Simulation summary

r2SCAN+rVV10 with HSE06 band edges run on wurtzite cadmium selenide in P63mc, hexagonal, tantalum at the cadmium position (Ta_{Cd}) (remark: further charges may be stable) finished: zero phonon line (electron capture at charge +3) = 0.94 eV, relaxation energy (electron capture at charge +3) = 0.24 eV, mean phonon energy (electron capture at charge +3) = 22 meV, lower bound on the Huang Rhys factor (electron capture at charge +3) = 11.0, classical barrier to nonradiative capture (electron capture at charge +3) = 0.50 eV, emission peak if radiative (electron capture at charge +3) = 0.70 eV
r2SCAN with HSE06 band edges run on Bi2Te2O5(TeO3)2 in P21/c, monoclinic, vacant oxygen site (Va_{O}), crystallographic site 4e, x/a = 0.06, y/b = 0.65, z/c = 0.34 finished: zero phonon line (hole capture at charge -2) = 2.08 eV, relaxation energy (hole capture at charge -2) = 1.04 eV, mean phonon energy (hole capture at charge -2) = 37 meV, classical barrier to nonradiative capture (hole capture at charge -2) = 0.26 eV, emission peak if radiative (hole capture at charge -2) = 1.03 eV, emission width at 300 K (hole capture at charge -2) = 0.59 eV